DFT results

r2SCAN gives an O atom (bonded to 2 In and 1 Zn; 3.49 Å from the defect) at an O vacancy holding one H (charge -1; as H on metal; the missing O was bonded to 1 In and 3 Zn; nearest metals In at 1.6 Å, In at 1.8 Å, Zn at 2.0 Å, Zn at 3.6 Å and In at 3.9 Å) in melt-quenched amorphous InGaZnO4 (quench rate 270 K/ps) (remark: not checked against measurements; a learned potential made the glass; metals trap two of the electrons, and in HSE06 such forms are almost never as stable as charge +1; includes a lasting rearrangement of the glass; without the cell's charged background, about 0.2 eV higher per unit of positive charge; with the core hole its sign may differ) an initial-state contribution to the O 1s binding energy shift from the average over O atoms in the defect-free film of 0.07 eV and a defect-induced initial-state shift in the O 1s binding energy of the same atom of -0.06 eV.